Q: What does PBEsol give for a CoFe(010) slab [Cmmm] (8.0 Å thick layer)?
A: The electron work function is 5.06 eV.

Task: estimate the PBEsol result for a CaGe2(10-10) slab [P63mc] (13.8 Å thick layer).
Answer: electron work function 3.65 eV

Task: estimate the PBE result for an orthorhombic PtSi(001) slab (12.0 Å thick layer).
Answer: electron work function 4.73 eV
As measured, PtSi (Pnma) has a work function of 5.4 eV (approximate mid-value of reported values).

Task: estimate the PBE result for the (010) surface of TiPtSi [Pnma] (5.7 Å film).
Answer: electron work function 4.57 eV

Q: What does PBE+rVV10L give for the (11-20) surface of SiC3 [R3m] (7.1 Å film)?
A: The electron work function is 5.06 eV.

Q: What does vdW-DF2 give for the (110) face of tetrataenite (NiFe) (5.3 Å thick layer)?
A: The electron work function is 4.36 eV.

Q: What does PBEsol give for the (110) surface of CoNiSe4 [P2/m] (5.8 Å film)?
A: The electron work function is 4.91 eV.

Task: estimate the LDA result for a sheet of WMoTe4 [Pmn21] (1 layer).
Answer: electron work function 4.71 eV

Q: What does PBEsol give for the (010) surface of PdNiSi2 [Pmc21] (11.7 Å film)?
A: The electron work function is 4.37 eV.

Task: estimate the PBE result for a MgPb3(11-20) slab [P-6m2] (7.0 Å thick layer).
Answer: electron work function 3.58 eV

Q: What does PBE give for a rutile-type IrO2(100) slab (11.4 Å thick layer)?
A: The electron work function is 6.17 eV.

Q: What does PBE give for a (111) surface slab of LaH2 (around 10 angstroms thick, outermost hydrogen swapped out for bromine)?
A: The electron work function is 4.31 eV.

Q: What does RPBE give for the (11-20) surface of TaP [P-6m2] (13.1 Å film)?
A: The electron work function is 4.00 eV.

Q: What does WC give for a (001) film of TiAl2 (about 12 Å thick, with Pt for the outermost Al)?
A: The electron work function is 3.98 eV.

Q: What does PBE give for a monoclinic CoAs2(001) slab (8.0 Å thick layer)?
A: The electron work function is 4.68 eV.

Q: What does PBEsol give for a MoNi(110) slab [P4/nmm] (11.1 Å thick layer)?
A: The electron work function is 4.96 eV.

Task: estimate the optB88-vdW result for a Ni2AlAs(010) slab [Pmc21] (11.4 Å thick layer).
Answer: electron work function 4.78 eV

Task: estimate the PBEsol result for a (010) surface slab of PbBi (ca. 13 Å thick, in the ordered crystal's own setting).
Answer: electron work function 3.98 eV

Q: What does PBEsol give for a substitutional As impurity at the S site (As_S) (next to 1 Pt and 2 Sn) in a sheet of SnPt2S6 (site fraction 1/18) (remark: doubtful)?
A: The electron work function is 5.82 eV.

Task: estimate the PBE result for a L12 Ag3In(111) slab (9.8 Å thick layer).
Answer: electron work function 4.36 eV

Q: What does LDA give for an ordered CoAs0.5Sb0.5(010) slab [Cm] (5.5 Å thick layer)?
A: The electron work function is 4.78 eV.

Task: estimate the r²SCAN result for an IrNiGe2(010) slab [P21/m] (7.2 Å thick layer).
Answer: electron work function 4.77 eV

Task: estimate the PBE result for a TiW4(0001) slab [R-3m] (4.6 Å thick layer).
Answer: electron work function 3.83 eV

Task: estimate the r²SCAN+rVV10 result for a freestanding sheet of WReS4 [Cm] (number of layers: 2).
Answer: electron work function 4.41 eV

Q: What does PBE give for a CdSnSb2(11-20) slab [R3m] (7.1 Å thick layer)?
A: The electron work function is 4.74 eV.

Task: estimate the BLYP result for the (001) surface of CoPd [C2/m] (17.5 Å film).
Answer: electron work function 4.39 eV

Q: What does PBE give for the (110) surface of Sc2YN3 [I4/mmm] (9.3 Å film)?
A: The electron work function is 2.92 eV.

Q: What does PBE give for a MnP-type PtGe(001) slab [Pnma] (9.3 Å thick layer)?
A: The electron work function is 4.63 eV.

Q: What does PBE give for the (100) surface of WTiO4 [Imm2] (8.0 Å film)?
A: The electron work function is 3.89 eV.

Q: What does LDA give for an InGaTe5(100) slab [I-4] (4.0 Å thick layer) (remark: doubtful: the cell's symmetry or starting geometry may have kept it from a lower structure)?
A: The electron work function is 4.89 eV.

Task: estimate the PBEsol result for the (110) surface of MoB [I41/amd] (5.5 Å film).
Answer: electron work function 4.82 eV

Q: What does LDA give for a MnS2(001) slab [Pa-3] (5.5 Å thick layer) (remark: doubtful)?
A: The electron work function is 5.01 eV.